When a (201)-oriented surface of Ag2CdGeTe2Se2 (space group C2, monoclinic) is calculated with r²SCAN, the γ_surf is 0.32 J/m^2.

We ran r²SCAN on dicobalt germanide (space group Pnma, orthorhombic) and found that its mass density is 9.30 g cm⁻³, its signed distance to the hull of all other phases (positive above) is 83 meV atom⁻¹, its E_coh is 4.43 eV/atom and its density of states at the Fermi level is 0.58 per eV per atom. In the lab, Co2Ge (hexagonal, P63/mmc) shows a density of 8.91 g/cm³.

When CaAg2SnSe4 (space group I-4) is calculated with r²SCAN, the magnetic moment is 0.00 μB/atom.

When Pd3Tl (space group Pm-3m, cubic) is calculated with r²SCAN, the ΔHf is -0.21 eV/atom.

When interstitial N in Sr9Sn3O2 (space group P-3m1) is calculated with the study of a defect (r²SCAN, against HSE06's band edges), the defect formation energy at mid-gap under the most favorable growth conditions is -0.94 eV and the formation energy of the interstitial with the Fermi level at midgap, referenced to the pure element is -3.28 eV.

When RbNbSBr4 (space group C2, monoclinic) is calculated with DD-r²SCANH with spin-orbit coupling, the theoretical band gap is 3.69 eV.

When a (10-11)-oriented surface of CdGa4Sb4Se (space group R3m, rhombohedral) is calculated with r²SCAN, the γ_surf is 0.64 J/m^2.

We ran r²SCAN on a (103)-oriented surface of CrCd4In7Sn4As16 (space group I-4, tetragonal) and found that its γ_surf is 0.66 J/m^2.

When a (116)-oriented surface of Pd5Ag2Sn (space group I4/mmm, tetragonal) is calculated with r²SCAN, the E_vac − EF is 4.65 eV.

We ran r²SCAN+rVV10 on the (010) surface of ScInTe3 (space group Cmc21) and found that its semi-local DFT electron affinity (EA) is 4.66 eV and its ionisation potential from a semi-local functional is 5.31 eV.

When CuGeAsSe (space group Pca21, orthorhombic) is calculated with r²SCAN, the ΔHf is -0.18 eV/atom.

We ran r²SCAN on AgPN2 (space group I-42d, tetragonal) and found that its magnetic moment is 0.00 μB/atom.

We ran HSE on Zn7Au(O2)8 (space group P-1, triclinic) and found that its theoretical band gap is 2.21 eV.

We ran r²SCAN, against HSE06's band edges on Ag on Ca's site in CaMo2O7 (space group P21) and found that its donor ionization energy ΔED from the conduction band edge is 4.02 eV, its acceptor charge transition level referenced to the VBM is 2.47 eV and its trap depth of the deepest defect level, relative to the nearest band edge is 2.47 eV.

We ran r²SCAN on a (10-11)-oriented surface of LuSiB (space group P-6m2, hexagonal) and found that its γ_surf is 1.48 J/m^2.

When the (100) surface of Sr4Ca11CuO16 (space group I4/mmm) is calculated with r²SCAN, the γ_surf is 0.64 J/m^2.

We ran r²SCAN on Tb4PtGa12 (space group Im-3m) and found that its ΔHf is -0.69 eV/atom.

When the (110) surface of Ta3Al (space group Cmcm) is calculated with r²SCAN+rVV10, the E_vac − EF is 4.23 eV.

When TiGeSi (space group Fdd2, orthorhombic) is calculated with r²SCAN, the magnetic moment is 0.00 μB/atom.

When GdCo2 (space group Fd-3m, cubic) is calculated with r²SCAN, the theoretical band gap is 0.00 eV.

When Pm2MgSe4 (space group Fd-3m, cubic) is calculated with r²SCAN+rVV10 (remark: 4f moments left out), the magnetic moment is 0.00 μB/atom.

When Po at infinite dilution in Hf6CN5 (space group C2/m, monoclinic) is calculated with r²SCAN, the solution energy of Po on the Hf site is 7.39 eV, the heat of solution of polonium on the hafnium sublattice at the solubility limit is 7.39 eV and the ΔV per Po-for-Hf substitution is 8.0 Å^3.

We ran HSEsol on TiSn2O4 (space group P42/mbc, tetragonal) and found that its mean atomic volume is 14.9 A^3/atom.

We ran r²SCAN+U with independent particles and HSE06's gap on Cu2NiSiO5 (space group C2/m, monoclinic) (gap: HSE06, wavelength: 589, thickness: 500) and found that its spread in the absorption edge across light polarizations is 0.10 eV, its α(589 nm) is 0.00 per μm, its theoretical maximum solar cell efficiency for a film 500 nm thick is 0.8 %, its electronic contribution to the relative permittivity at the independent-particle level is 3.62 and its Abbe number Vd is 18.8.